Calculated properties

At the DFT (r2SCAN) level, the 18 Ga atoms in amorphous In-Ga-Zn oxide (In:Ga:Zn = 2:1:1) (defect-free, quenched sample 1) (remark: not checked against measurements; a learned potential made the glass) shows a mean initial-state 1s binding energy of the 11 Ga atoms bound to 4 O minus that of all Ga atoms of -0.02 eV and a mean initial-state 1s binding energy of the 6 Ga atoms bound to 5 O minus that of all Ga atoms of 0.06 eV.
At the harmonic transition-state theory on optB88-vdW//rev-vdW-DF2 level, the dissociation of SiF$_{4}$* into SiF$_{3}$* and F* on the Si-terminated (112) surface of tetragonal MoSi$_{2}$ precovered with 7.3 Si/nm² (1.24 nm² cell) (remark: the same calculation in rev-vdW-DF2 missed its lab check on clean surfaces' barriers; the surface itself rearranges; the layer rearranges into a lower form than its reference; the search may have missed a lower arrangement of the layer) shows a log10 of the reverse rate constant in s⁻¹ at 300 °C, per site at unit coverages of 2.0.
At the rev-vdW-DF2 level, Si_ad on the Al/Ir-terminated (110) facet of IrAl (remark: this method missed its lab check) shows a formation energy ΔE$_{f}$ with respect to gaseous SiH$_{4}$ and H$_{2}$ of -0.89 eV.
According to HSE06 on r2SCAN+rVV10 geometries, a free-standing (001) film of 2 cation layers cut from polar orthorhombic (Pca21) HfO2 (polar axis c, with 1 × (OH⁻ added on the positive face and H⁺ added on the negative face) per 26 Å² cell) (remark: not checked against measurements; sensitive to the arrangement of H; the k-mesh can miss a band edge) has an electron affinity from the bulk CBM at the positive polar surface of 1.59 eV and an E$_{ea}$ relative to the bulk conduction-band edge (negatively polarised face) of 1.29 eV.
According to B2GP-PLYP-D3(BJ)//ωB97X-D3(BJ), gaseous Nb(SH)3 (name: tris(sulfanyl)niobium) (remark: not checked against measurements; the neutral has a lower form) has a VIE of 7.67 eV, an adiabatic ionisation energy of 7.22 eV, a vertical electron affinity (VEA) of 1.19 eV and an EA (adiabatic, to the rearranged anion) of 3.29 eV.
According to LAK on r2SCAN geometries, an O atom (bonded to 2 Ga and 1 Zn; 3.06 Å from the defect) at an O vacancy holding one H (charge -1; as H on metal; the missing O was bonded to 3 Ga; nearest metals Ga at 1.5 Å, Ga at 1.7 Å, Ga at 1.9 Å, Ga at 3.3 Å and Ga at 3.5 Å) in amorphous Ga-Zn-O with Ga:Zn = 5:1 (remark: such values missed their lab check; a learned potential made the glass; metals trap two of the electrons, and in HSE06 such forms are almost never as stable as charge +1) has a ¹⁷O NMR quadrupolar coupling parameter C_Q of 4.76 MHz.
At the scalar-relativistic LDA level, a pair of neutral Mg and Fe atoms in vacuum (lowest electronic state found, head-on collision, by centre-of-mass energy) (remark: not checked against measurements) shows a closest-approach distance at 1000 eV of 0.4256 Å and a closest-approach distance at 3000 eV of 0.2803 Å.
At the RPBE//rev-vdW-DF2 level, Al(C$_{2}$H$_{5}$)Cl(a) → Al(C$_{2}$H$_{5}$)(a) + Cl(a) on Al$_{3}$Sc(111)-Al/Sc shows an activation energy (E$_{a}$) relative to the adsorbed reactant state of 0.15 eV.
At the optB88-vdW//rev-vdW-DF2 level, IrH(PF$_{3}$)$_{4}$(ads) on CO-precovered Ir(111) with a CO areal density of 5.6 × 10^14 cm⁻² (1.61 nm² cell) (remark: the same calculation in rev-vdW-DF2 missed its lab check on clean surfaces; an adsorbed state may be short-lived) shows a surface binding energy of the adsorbate, E$_{b}$ (negative if bound) of -0.86 eV and a shift in adsorption energy vs. the clean surface (positive if weaker) of 0.03 eV.
According to PBE0-D3(BJ)/SMD//B3LYP-D4 with 12 explicit outer waters, H⁺ release from [Ca(H$_{2}$O)$_{8}$]²⁺ yielding [Ca(OH)(H$_{2}$O)$_{6}$]⁺ + H$_{2}$O in water (remark: the same calculation in ωB97M-V/SMD missed its lab check; the method's mean absolute error on like measurements is 2.2 log units) has an ionisation constant pKa at 25 °C of 6.8.
According to r2SCAN+rVV10, one K atom on free-standing monolayer 1H-MoTe2 with O in place of one Te of the upper face (remark: this method missed its lab check) has a maximum binding energy over all sites, relative to the free atom (positive = bound) of 2.38 eV, an energy at the penetration transition state, referenced to the free atom of 2.95 eV, an energy at the most stable site relative to bulk K of -1.46 eV, an energy relative to bulk K at the transition state for passing through of 3.87 eV, an energy at the global minimum site vs. adatom on the pristine sheet of -0.86 eV and an energy at the top of the pass-through path measured from the adatom state on the pristine monolayer of 4.46 eV.
At the scalar-relativistic MP2 level, a pair of neutral Ne and V atoms in vacuum (lowest electronic state found, head-on collision, by centre-of-mass energy) (remark: not checked against measurements) shows a closest-approach distance at 1 eV of 1.854 Å, a closest-approach distance at 3 eV of 1.610 Å, a closest-approach distance at 10 eV of 1.349 Å, a closest-approach distance at 30 eV of 1.104 Å, a closest-approach distance at 100 eV of 0.810 Å and a closest-approach distance at 300 eV of 0.586 Å.
At the DFT (r2SCAN) level, polar orthorhombic (Pca21) Hf0.25Zr0.75O2 with Ca on 3.12% of the cation sites and compensating vacancies on 1.56% of the O sites (stress-free, one quasi-random Zr24Hf7CaO63 cell) (remark: not checked against measurements) shows a unit-cell dimension a of 5.280 Å, a b of 5.066 Å and a c-axis lattice parameter of 5.108 Å.
At the B2GP-PLYP-D3(BJ)//ωB97X-D3(BJ) level, the gas-phase ion-pair formation e⁻ + Ru(CO)2(PMe3) → Ru(CO)2⁻ + PMe3⁺ + e⁻ (remark: not checked against measurements) shows a 0 K thermochemical limit for the reaction of 8.46 eV.
According to r2SCAN+rVV10, In-doped wurtzite AlN with In on 16.7% of cation sites (stress-free, one quasi-random Al40In8N48 cell) has a cell volume per cation of 22.22 Å³, a ratio of lattice constants c/a of 1.608 and a mean internal coordinate u of 0.3806.
At the RPBE//r2SCAN+rVV10 level, an inhibitor layer of butanal (bound by butanal → C4H7O* + ½ H2) on bare Mo(110) surface (1.54 nm² cell) (remark: r2SCAN+rVV10 missed its lab check on layers' densities and losses) shows a reaction energy per newly adsorbed molecule as the surface density rises from 4.6 to 5.2 molecules/nm² of 1.03 eV, a reaction energy per newly adsorbed molecule as the surface density rises from 5.2 to 5.9 molecules/nm² of 2.10 eV and a reaction energy per newly adsorbed molecule as the surface density rises from 5.9 to 6.5 molecules/nm² of 2.38 eV.
At the r2SCAN+rVV10 level, a Ga atom (in C2H5Ga; bonded to C, and to 2 O of the surface) of the adsorbed product of the step O-H* + O-GaEt2* → (O)2GaEt* + C2H6 (earlier: GaEt3 binds at O-H and loses Et as C2H6) on a-SiO$_{2}$ with OH coverage of 4.1 nm⁻² (coverage 0.69 per nm²) (remark: one small patch, and a learned potential made the glass; the surface is metastable, as it has a lower form; the product may have lower forms) shows a bond distance R(Ga–C) of 1.93 Å, a shortest Ga(adsorbate)–O(surface) bond length of 1.79 Å, a Ga-O bond length to surface (max) of 1.80 Å and a height along the surface normal, measured from the adsorbate-free slab's topmost heavy atom of 0.1 Å.
At the PBE0-D3(BJ)//ωB97X-D3(BJ) level, BiBr(g) + e⁻ → Bi(g) + Br⁻(g) (remark: not checked against measurements) shows a 0 K thermochemical limit for the reaction of -0.54 eV.
At the rev-vdW-DF2 level, the decomposition of TiBr$_{4}$* to TiBr$_{3}$* + Br* over silicon-terminated C54 TiSi$_{2}$(111) with additional preadsorbed silicon (8.8 atoms/nm²) (1.36 nm² cell) shows a breaking Ti-Br bond distance at the TS of 2.82 Å, an absolute value of the transition-state imaginary frequency, frozen slab of 46 cm-1, a Q$_{ads}$^TS (Bader, net) of -0.29 e and an E$_{ZPE}$(TS) − E$_{ZPE}$(IS) of -0.01 eV.
According to LAK on r2SCAN geometries, an O atom (bonded to 1 In and 2 Ga; 3.73 Å from the defect) at interstitial H (charge +1; as a hydroxyl; nearest metals Zn at 2.4 Å, Zn at 2.5 Å, In at 2.6 Å, In at 2.8 Å and Ga at 3.3 Å) in amorphous InGaZnO$_{4}$ generated with a cooling rate of 3 K/ps (remark: such values missed their lab check; a learned potential made the glass) has a ¹⁷O NMR quadrupolar coupling parameter C_Q of 5.67 MHz.
At the rev-vdW-DF2 level, stepped Rh(211) with one Rh atom at a depth of 0.7 Å replaced by Ge shows a Ge z-coordinate relative to the top atoms of the clean slab (positive towards vacuum) of -0.66 Å, a shift of Ge from its lattice site of 0.09 Å, a distance from the germanium atom to its nearest rhodium neighbor of 2.59 Å, a Bader charge on Ge of 0.41 e and a largest atomic displacement in the host lattice of 0.09 Å.
According to ωB97M-V//r2SCAN+rVV10, the reaction O-H* + HfCl4 → O-HfCl3* + HCl at a full inhibitor layer of ethanol (bound by EtOH + OH* → C2H5O* + H2O; 4.5 per nm²), less one molecule per cell, on hydroxylated m-ZrO$_{2}$(-111), bridging OH coverage 4.5 nm⁻² (1.33 nm² cell) (remark: not checked against measurements) has an energy of the separated products relative to the separated reactants of -1.96 eV.
At the hybrid DFT (HSE06) level, Si at the N position in w-aluminium nitride (charge +2, spin 3/2, about C3v symmetry, nucleus: Al with 4 N at 1.85 to 1.94 Å and 1 Al at 2.61 Å, 4.6 Å from the atom with the most spin, mean of 3 alike) (remark: the isotropic part lacks core polarization) shows a smallest-magnitude principal value of the ²⁷Al hyperfine tensor of 2.85 MHz, a ²⁷Al principal hyperfine constant A$_{ii}$ (middle in magnitude) of 3.02 MHz and an aluminum-27 A-tensor principal value with the largest magnitude of 5.29 MHz.
According to r2SCAN-D4//ωB97X-D3(BJ), gaseous SiH2(SiMe3) (name: dihydrido(trimethylsilyl)silicon) (remark: not checked against measurements) has a VIE of 7.85 eV, a vertical electron affinity (VEA) of 0.82 eV, an adiabatic electron affinity E$_{ea}$ of 1.44 eV and a first VDE of the corresponding monoanion of 2.05 eV.